First-principles data

CuC2H4SI (space group P4/n), (001) surface
functional: the study of adsorption in HSE06+D4 (starting from r2SCAN+rVV10's structures)
HSE06-D4 adsorption energy of CO: -0.15 eV

AsTeSe2 (space group P1)
functional: vdW-DF3-opt2
ρ: 5.12 g/cm^3
energy above the lowest-energy combination of other phases: 99 meV/atom